[r2SCAN on r2SCAN+rVV10 geometries] adsorbate-free Ir(111), adsorbed product of the step OH* → O* + H* (earlier: OH is adsorbed alone), adsorbed at a surface density of 0.98 × 10¹⁴ per cm² (remark: the product may have lower forms): Φ (with adsorbate) = 5.63 eV
[B2GP-PLYP-D3(BJ)//ωB97X-D3(BJ)] gaseous YCl3(NCMe), name: (acetonitrile)trichloroyttrium (remark: not checked against measurements): adiabatic electron affinity (AEA) for forming the rearranged anion = 1.40 eV, vertical detachment energy of the rearranged anion = 3.35 eV
[PBEsol on rescaled r2SCAN geometries] ruthenium (Ru) in P6_3/mmc, #194, cleavage along a (0001) plane doped with Hf at Ru sites, hafnium sheet concentration 3.95/nm², equivalent to 1 in every 4 primitive planar cells, neutral supercell, split at an interlayer distance of 2.13 Å (remark: the same calculation in r2SCAN missed its lab check): change in relaxed work of separation per Hf atom (bulk-to-surface segregation energy, negative if embrittling) = -0.84 eV, relative change in relaxed cleavage energy compared with the pristine crystal = -8.7 %
[DFT-HSE06] monoclinic zirconia, Ti–Ga defect pair (Ti_Zr–Ga_Zr), charge 0, spin 1/2, about C1 symmetry, nucleus: O with 1 Ga at 1.99 Å and 3 Zr at 2.22 to 2.40 Å, 2.59 Å from the atom with the most spin (remark: a lower, rearranged state exists): smallest-magnitude principal value of the ¹⁷O hyperfine tensor = -0.54 MHz, ¹⁷O A-tensor eigenvalue of intermediate magnitude = -0.68 MHz, ¹⁷O principal hyperfine coupling constant (largest in magnitude) = -27.9 MHz, A_iso^core(¹⁷O) = 7.52 MHz